Simulation summary

Formula  Case  Method  Remark  Mean initial-state O 1s binding-energy shift (relative to the same atoms without the defect) [eV]
InGaZnO4 with an amorphous structure  11 non-hydroxyl O atoms (those within 4 Å of the defect) at interstitial H (charge +1; as a hydroxyl; nearest metals Ga at 2.3 Å, Zn at 2.4 Å, Zn at 2.6 Å, In at 2.8 Å and In at 2.8 Å)  DFT-r2SCAN  not checked against measurements; a learned potential made the glass; includes a lasting rearrangement of the glass; without the cell's charged background, about 0.2 eV higher per unit of positive charge  -0.20